{"compound": "YZn2", "space_group": "#227", "method": "DFT (r2SCAN)", "real part of the dielectric constant at a wavelength of 633 nm": -11, "imaginary part of the dielectric function at 633 nm": 13}
{"compound": "Ba3Cu2Sn4", "space_group": "#12", "method": "DFT (r2SCAN)", "distance between the nearest copper and tin atoms [angstrom]": 2.58, "distance between the nearest barium and copper atoms [angstrom]": 3.60, "distance between the nearest barium and tin atoms [angstrom]": 3.63}